Computed values

[r²SCAN+rVV10] C₁₆H₂₀S₂ (C222₁): ΔE(VB1–VB2) = 0.00 eV
[r²SCAN] La₂AgZn₅ (Cmcm): reflectivity at 450 nm = 58 %, reflectivity at 550 nm = 58 %, reflectivity at 633 nm = 60 %, reflectivity at 650 nm = 61 %
[r²SCAN] Mg₂Rh₃Sb (P3̄m1): reflectivity at 450 nm = 47 %, reflectivity at 550 nm = 50 %, reflectivity at 633 nm = 50 %, reflectivity at 650 nm = 50 %
[r²SCAN+rVV10 shifted to the HSE06 gap] C₁₅H₉ClO (P2₁): calculated optical absorption onset relative to Eg = 0.01 eV, direct-transition absorption onset at α = 10 × 10⁴ cm⁻¹ = 3.18 eV, direct absorption coefficient at 589 nm = 0.00 per μm, ideal solar cell efficiency η (thickness L = 0.5 μm, direct absorption) = 12.6 %
[r²SCAN] V₆BC₃ (P2₁/m): Drude plasma frequency = 2.41 eV, rms band velocity at the Fermi level = 2.06 ×10⁵ m/s, product of electrical resistivity ρ and carrier mean free path λ = 19.0 ×10⁻¹⁶ Ω m², lowest free-carrier plasma energy = 2.27 eV, max. plasma freq. = 2.51 eV, ρλ product along the best axis = 17.6 ×10⁻¹⁶ Ω m²
[r²SCAN] Nb2Ni3Si (P63/mmc): bulk modulus B = 223 GPa
[r²SCAN] MnAl (Pmma): V/N = 14 A^3/atom
[r²SCAN] MgPd₄Sn₅ (C2/m), Mössbauer signal from 119Sn nuclei: mean IS (vs. CaSnO₃ or SnO₂) = 2.08 mm/s